Calculated properties

| formula | space group | system | theory | remark | surface energy σ [J/m²] |
|---|---|---|---|---|---|
| cubic Laves phase ZrCr₂ | - | (311) slab, NSP calculation | DFT-PBEsol | - | 2.8 |
| Li₅AgIn₄Al₂Te₁₂ | C2 | (160) slab | DFT-r2SCAN | - | 0.4 |
| Ta₃Zn₃N | Fd3̄m | (110) slab | DFT-r2SCAN | - | 2.4 |
| Sr₆La₂Al₄O₁₅ | Cc | (111̄) slab | DFT-r2SCAN | - | 1.2 |
| CaGeSeO6 | P-6c2 | (10-11) surface | DFT-r2SCAN | - | 1.1 |
| Li₃BaYMg₂Sb₄ | P3m1 | (011̄3) slab | DFT-r2SCAN | may be polar | 0.5 |
| Y₂TeO₆ | P321 | (101̄1) slab | DFT-r2SCAN | may be polar | 1.4 |
| ZnCo₂Se₄ | C2/m | (103) slab, NSP calculation | r2SCAN+rVV10 | - | 0.6 |
| Ga₂Se₃ | C2/m | (401) slab | DFT-r2SCAN | perhaps lowered by a distortion | 0.2 |
| CaZn₂ | P6₃/mmc | (101̄1) slab | DFT-r2SCAN | - | 0.9 |
| kagome Fe₃Sn₂ | R3̄m | (0001) slab | DFT-r2SCAN | perhaps lowered by a distortion | 0.9 |
| KNaSb2Se4 | P2/c | (101) surface | r2SCAN+rVV10 | perhaps lowered by a distortion | 0.3 |
| Zn(OH)₂·H₂O | P1 | (100) slab | DFT-PBEsol | - | 0.3 |
| Ag₂NbSbO₆ | R3 | (101̄7) slab | DFT-r2SCAN | - | 0.6 |
| perovskite CaNiH₃ | - | (110) slab, NSP calculation | DFT-r2SCAN | - | 0.9 |
| BOF | Pnma | (011) slab | DFT-r2SCAN | - | 0.1 |
| TiW3 | R-3m | (11-26) surface | DFT-r2SCAN | - | 3.4 |
| Zn₆Ga₂Sb₄Te₅ | P2₁ | (920) slab | r2SCAN+rVV10 | may be polar | 0.6 |
| Au₂Be | Pnnm | (101) slab | DFT-r2SCAN | - | 0.8 |
| BaHg₅ | P6/mmm | (213̄0) slab | DFT-r2SCAN | - | 0.4 |
| CsHg₂Cl₅ | P2₁/m | (111) slab | r2SCAN+rVV10 | - | 0.2 |
| FeAl | P4/mmm | (100) slab | DFT-r2SCAN | - | 2.3 |
| (C₂H₆)(CH₄)(HCl)₂(PCl₂F) | P1̄ | (100) slab | r2SCAN+rVV10 | - | 0.1 |
| Mo₂SiAs | P6̄m2 | (112̄4) slab | DFT-r2SCAN | - | 2.2 |